## PbGeTeO6 in P312
DFT-HSE06 results
conduction-band effective mass: 0.40 m0